{"compound": "short-circuited NiSi2(111)/wz-Al0.75Y0.25N(0001)/NiSi2(111) heterostructure with each electrode terminated by its Si plane", "system": "8 cation planes thick, ordered alloy with zigzag chains of the rarer cation, fluorite-type NiSi2 strained to fit the film, abrupt single-domain model", "method": "PBEsol with a finer k-mesh on r²SCAN+rVV10 geometries", "remark": "the same calculation in r2SCAN+rVV10 missed its lab check; includes any change in the interface's bonding", "n-type SBH difference between polarization states (away from minus toward the electrode) [eV]": 0.30}